When ordered Ba0.125Sr0.875Si2 (Pm) is calculated with rev-vdW-DF2 (remark: doubtful: it includes the strain energy of another functional's geometry), the ΔE_mix vs. Pnma BaSi2 and Pnma SrSi2 is 12.57 meV per atom.